Calculated properties

MACE-MPA-0 (machine-learned potential) predicts that AuInTe2 (space group P3m1, trigonal) (remark: without LO-TO splitting) has a top zone-centre optical mode of 164 1/cm.
r2SCAN+D3(BJ) gives Cu2InScO4 (space group P-3m1, trigonal) (on the lattice of Cu2InAlO4) (remark: without LO-TO splitting) a top zone-centre optical mode of 823 1/cm.
DFT (PBE) gives ordered ZnSe0.5Te0.5 (space group R3m, rhombohedral) (-3% biaxial strain in the (0001) plane) (remark: without LO-TO splitting) a top zone-centre optical mode of 207 1/cm.
DFT (PBE) gives ordered InP0.5As0.5 (space group R3m, rhombohedral) (remark: without LO-TO splitting) a top zone-centre optical mode of 289 1/cm.
SevenNet-l3i5 (machine-learned potential) gives NaLiTaNbO6 (space group R3) (remark: without LO-TO splitting) a top zone-centre optical mode of 886 1/cm.
SevenNet-l3i5 (machine-learned potential) predicts that WTi3O8 (space group C222, orthorhombic) (remark: without LO-TO splitting) has a top zone-centre optical mode of 688 1/cm.
r2SCAN meta-GGA gives CaZnSi2O6 clinopyroxene (remark: without LO-TO splitting) a top zone-centre optical mode of 1051 1/cm.
MACE-MPA-0 (machine-learned potential) gives Al4HfTiC5 (space group R3m, rhombohedral) (remark: without LO-TO splitting) a top zone-centre optical mode of 720 1/cm.